r2SCAN with spin–orbit coupling run on C1 I1 N3 Y2 [Cmmm] finished: r²SCAN energy gap with spin-orbit interaction = 2.06 eV
r2SCAN+rVV10 run on Ba3Y4Te8 [C2/m] finished: enthalpy of formation = -1.72 eV per atom
DFT (r2SCAN) run on Ca1 Eu2 O6 Sb1 [P2₁/c] finished: elastic shear modulus = 68.0 GPa, Young's modulus of elasticity = 175 GPa, Poisson's coefficient ν = 0.29, mass per unit volume = 6.82 g/cm3, bulk modulus of elasticity = 138 GPa, universal anisotropic index = 0.15
DFT (r2SCAN) run on As2 O6 Pu1 Rb2 [C2/m] finished: net spin moment = 0.36 Bohr magnetons per atom
DFT (r2SCAN) run on Fe1 Pt1 Ru1 V1 [Pmmm] finished: atomic volume = 13.7 Å^3/atom
DFT (r2SCAN) run on Cu1 Rh4 Ta3 [Pmma] finished: worst-axis resistivity scaling figure of merit ρ_0 × λ = 18.9 ×10⁻¹⁶ Ω m²
DFT (r2SCAN) run on Na3 Nd1 S6 Sm2 [C2/m] finished: n(Nd 5d) per atom summed over filled states = 1.8, n(Sm 5d) per atom summed over filled states = 1.8, n(S 3p) per atom summed over filled states = 4.9, centroid of the occupied S 3p PDOS (E_VBM = 0) = -1.35 eV
r2SCAN+U shifted to the HSE06 gap run on Ba4 O12 Sn3 V1 [I4/mmm] finished: static index of refraction (electronic only) = 2.03, ε_∞ = 4.12, refractive index at 589 nm = 2.08, static electronic birefringence = 0.047, 589 nm birefringence = 0.055, Abbe number = 31
DFT (r2SCAN) run on Cd3 F8 K2 [C2/m] finished: zz component of the K electric-field-gradient tensor in its principal axis system = -1.02 ×10²¹ V/m², K-site field-gradient asymmetry parameter = 0.20, size of the K NMR quadrupolar coupling C_Q = 1.48 MHz, max. NQR freq. (K) = 0.746 MHz
DFT (r2SCAN) run on Cr2 Fe2 Y1 [I4/mmm] finished: elastic shear modulus = 53.0 GPa, Young's modulus of elasticity = 127 GPa, Poisson's coefficient ν = 0.20, mass per unit volume = 6.28 g/cm3, bulk modulus of elasticity = 71.6 GPa, universal anisotropic index = 0.13
r2SCAN+rVV10 run on Br2 Cs2 I4 Pu1 [C2/m] finished: E(VB) − E(VB−1) in the spin channel of the valence-band maximum = 0.01 eV
DFT (r2SCAN) run on Al3 F1 O4 [Cc] finished: elastic tensor component C11 = 328 GPa, elastic tensor component C12 = 109 GPa, elastic tensor component C13 = 127 GPa, elastic tensor component C22 = 434 GPa, elastic tensor component C23 = 107 GPa, elastic tensor component C33 = 396 GPa
DFT (r2SCAN) run on Ca1 P2 Rh2 [P3₂21] finished: splitting of the top two valence bands = 0.00 eV
DFT (r2SCAN) run on Bi1 Fe4 Sb12 [Im3̄] finished: n(Sb 5s) per atom summed over filled states = 1.7, antimony 5s band centre (filled states only, Fermi level at zero) = -9.26 eV, n(Sb 5p) per atom summed over filled states = 3.3, antimony 5p band centre (filled states only, Fermi level at zero) = -3.07 eV
r2SCAN+U+rVV10 run on Cl8 Rb1 Sn2 Ti1 [P1̄] finished: shortest Ti–Cl distance = 2.36 angstrom, shortest Sn–Cl distance = 2.62 angstrom, shortest Rb–Cl distance = 3.32 angstrom
DFT (r2SCAN) run on CeCuPb [P63/mmc] finished: bare plasma frequency ω_pl = 1.22 eV, square root of the mean-square Fermi velocity = 3.21 ×10⁵ m/s, ρ_0λ product = 113 ×10⁻¹⁶ Ω m², minimum plasma frequency = 0.82 eV, largest intraband plasma frequency = 1.38 eV, ρλ along the most favorable axis = 91.8 ×10⁻¹⁶ Ω m²
r2SCAN+U run on β-sodium manganese dioxide finished: effective mass of electrons along the crystallographic a axis = 0.71 m₀, electron effective mass along the c axis = 3.4 m₀, electron effective mass along b = 6.9 m₀
r2SCAN+rVV10 run on Fr5BrF4 [C2/m] finished: electron effective mass m_n* (density of states) = 0.33 m₀, CB effective density of states at 300 K = 4.8e+18 cm⁻³, splitting between the lowest and second-lowest conduction bands = 1.44 eV, effective mass of a hole (m*_h) = 3.7 m₀, effective hole mass for density of states calculations = 8.8 m₀, effective density of states at the valence band edge at 300 K = 6.6e+20 cm⁻³
DFT (r2SCAN) run on NbNi6Al [P-6m2] (remark: metallic, and in good metals electrons carry most of the heat) finished: B/G = 2.43, longitudinal wave velocity = 6.29 km/s, transverse acoustic velocity = 3.24 km/s, average sound velocity = 3.63 km/s, Debye temperature = 479 K, minimum lattice thermal conductivity = 1.4 W/(m·K)
DFT (r2SCAN) run on Ba1 F7 Li2 Rb2 [I4/mmm] finished: enthalpy of formation = -3.06 eV per atom
r2SCAN+rVV10 run on C15H16INO [P-1] finished: ⟨q_Bader⟩(C) = 0.13 e, ⟨q_Bader⟩(H) = 0.08 e, ⟨q_Bader⟩(O) = -1.16 e, ⟨q_Bader⟩(N) = -1.32 e, ⟨q_Bader⟩(I) = -0.72 e
DFT (r2SCAN) run on Ca1 O12 Pb3 Zr4 [P1] finished: n(O 2p) per atom summed over filled states = 5.0, centroid of the occupied O 2p PDOS (E_VBM = 0) = -2.42 eV
DFT (r2SCAN) run on Co7 Ir1 Ni2 [C2/m] finished: net spin moment = 1.52 Bohr magnetons per atom
DFT (r2SCAN) run on RuAgAs [P4/nmm] finished: R at λ = 450 nm = 42 %, R at λ = 550 nm = 58 %, R at λ = 633 nm = 56 %, R at λ = 650 nm = 55 %